Formula  System  Method  Remark  E_ad (negative values indicate attraction to the surface) [eV]
OCH3 on the (101) face of low-cristobalite SiO2 bearing 4.9 single silanol groups per nm²  molecular adsorption, coverage 0.61 nm⁻²  RPBE-D3//r2SCAN+rVV10  the same calculation in r2SCAN+rVV10 missed its lab check  -0.46
tricarbonyl(1,3-cyclohexadiene)ruthenium adsorbed on Si(100)-(2×1), with one OH and one H on each dimer, and every OH on the same side of the row  molecular adsorption, coverage 0.85 nm⁻²  r2SCAN+rVV10  not checked against measurements  -0.65
TaI5 bound to hydroxylated α-Al2O3(0001), areal density of bridging OH 15.3/nm²  molecular adsorption, coverage 0.73 nm⁻²  r2SCAN+rVV10  not checked against measurements; a bond of the surface opens  -1.53
N2H4 adsorbate on a bare m-HfO2(-111) slab  molecular adsorption, coverage 0.76 nm⁻²  ωB97M-V//r2SCAN+rVV10  -  -2.09